Computed values

At the r²SCAN level, a complex of a nitrogen-for-oxygen substitution and a magnesium-for-zinc substitution in ZnGaInO$_4$ (space group P2/m) (cation-ordered cell, O site with 2 Ga + 2 Zn neighbours and average bond length 2.03 Å, M = 1 μB at charge 0, M = 0 μB at charge -1) (remark: the pair isn't bound at some charges; such values missed their lab check) shows a relaxation energy (charge 0, from the geometry of charge -1) of 0.95 eV, a Huang Rhys factor (charge 0, from the geometry of charge -1) of 29, an effective phonon energy (charge 0, along the 0/-1 configuration coordinate) of 28 meV, a relaxation energy (charge -1, from the geometry of charge 0) of 1.07 eV, a Huang Rhys factor (charge -1, from the geometry of charge 0) of 31 and an effective phonon energy (charge -1, along the 0/-1 configuration coordinate) of 30 meV.
According to DD-r2SCAN, a complex of an oxygen monovacancy and a magnesium-for-hafnium substitution in ZrHfO$_4$ (space group Pc) (O site, 2 Hf + 2 Zr neighbours at a mean 2.19 Å, net moment 1 μB at charge -1 and 0 μB at charge -2, metastable form at charge -1) (remark: such values missed their lab check) has a relaxation energy (charge -1, from the geometry of charge -2) of 0.95 eV, a Huang Rhys factor (charge -1, from the geometry of charge -2) of 25, an effective phonon energy (charge -1, along the -1/-2 configuration coordinate) of 31 meV, a relaxation energy (charge -2, from the geometry of charge -1) of 0.91 eV, a Huang Rhys factor (charge -2, from the geometry of charge -1) of 24 and an effective phonon energy (charge -2, along the -1/-2 configuration coordinate) of 31 meV.
According to HISS, a complex of an aluminum monovacancy and a sulfur-for-nitrogen substitution in wurtzite AlN (space group P6$_3$mc) (M$_{tot}$ = 2 μ_B at q = 0, M$_{tot}$ = 1 μ_B at q = -1, metastable state at q = -1) (remark: such values missed their lab check) has a relaxation energy (charge 0, from the geometry of charge -1) of 0.87 eV, a Huang Rhys factor (charge 0, from the geometry of charge -1) of 13, an effective phonon energy (charge 0, along the 0/-1 configuration coordinate) of 60 meV, a relaxation energy (charge -1, from the geometry of charge 0) of 0.89 eV, a Huang Rhys factor (charge -1, from the geometry of charge 0) of 13 and an effective phonon energy (charge -1, along the 0/-1 configuration coordinate) of 64 meV.
At the HSE06 level, Bi on Y's site in cubic Y2O3 (space group Ia-3) (on the Y site with 6 O neighbours at a mean 2.28 Å, net spin 1 μB at charge -1 and 0 μB at charge -2, in a metastable form at charge -2) (remark: one charge is never the lowest (negative U); such values missed their lab check) shows a relaxation energy (charge -1, from the geometry of charge -2) of 1.26 eV, a Huang Rhys factor (charge -1, from the geometry of charge -2) of 76, an effective phonon energy (charge -1, along the -1/-2 configuration coordinate) of 13 meV, a relaxation energy (charge -2, from the geometry of charge -1) of 1.30 eV, a Huang Rhys factor (charge -2, from the geometry of charge -1) of 69 and an effective phonon energy (charge -2, along the -1/-2 configuration coordinate) of 15 meV.
At the HSE06 level, C on O's site next to interstitial H in beta-Ga2O3 (space group C2/m) (on the O site with 3 Ga neighbours at a mean 1.91 Å, net spin 1 μB at charge +2 and 0 μB at charge +1, in a metastable form at charge +1) (remark: it has rearranged away from the named sites; one charge is never the lowest (negative U); such values missed their lab check) shows a relaxation energy (charge +2, from the geometry of charge +1) of 1.49 eV, a Huang Rhys factor (charge +2, from the geometry of charge +1) of 34, an effective phonon energy (charge +2, along the +2/+1 configuration coordinate) of 39 meV, a relaxation energy (charge +1, from the geometry of charge +2) of 1.93 eV, a Huang Rhys factor (charge +1, from the geometry of charge +2) of 39 and an effective phonon energy (charge +1, along the +2/+1 configuration coordinate) of 47 meV.
At the DD-r2SCAN level, a tellurium-for-oxygen substitution in α-Al$_2$O$_3$ (space group R-3c) (M$_{tot}$ = 1 μ_B at q = +3, M$_{tot}$ = 0 μ_B at q = +2, metastable state at q = +2) (remark: one charge is never the lowest (negative U); such values missed their lab check) shows a relaxation energy (charge +3, from the geometry of charge +2) of 1.64 eV, a Huang Rhys factor (charge +3, from the geometry of charge +2) of 40, an effective phonon energy (charge +3, along the +3/+2 configuration coordinate) of 34 meV, a relaxation energy (charge +2, from the geometry of charge +3) of 1.65 eV, a Huang Rhys factor (charge +2, from the geometry of charge +3) of 45 and an effective phonon energy (charge +2, along the +3/+2 configuration coordinate) of 30 meV.
At the HSE06 level, Sc on Hf's site next to a vacancy of O in monoclinic HfO2 (space group P21/c) (on the O site with 3 Hf neighbours at a mean 2.08 Å, net spin 1 μB at charge 0 and 0 μB at charge -1, in a metastable form at charge -1) (remark: such values missed their lab check) shows a relaxation energy (charge 0, from the geometry of charge -1) of 1.01 eV, a Huang Rhys factor (charge 0, from the geometry of charge -1) of 28, an effective phonon energy (charge 0, along the 0/-1 configuration coordinate) of 29 meV, a relaxation energy (charge -1, from the geometry of charge 0) of 0.94 eV, a Huang Rhys factor (charge -1, from the geometry of charge 0) of 27 and an effective phonon energy (charge -1, along the 0/-1 configuration coordinate) of 28 meV.
At the HISS level, In on P's site in zinc-blende InP (space group F-43m) (net spin 0 μB at charge +4 and 1 μB at charge +3) (remark: one charge is never the lowest (negative U); such values missed their lab check) shows a relaxation energy (charge +4, from the geometry of charge +3) of 0.60 eV, a Huang Rhys factor (charge +4, from the geometry of charge +3) of 52, an effective phonon energy (charge +4, along the +4/+3 configuration coordinate) of 11 meV, a relaxation energy (charge +3, from the geometry of charge +4) of 0.55 eV, a Huang Rhys factor (charge +3, from the geometry of charge +4) of 56 and an effective phonon energy (charge +3, along the +4/+3 configuration coordinate) of 9 meV.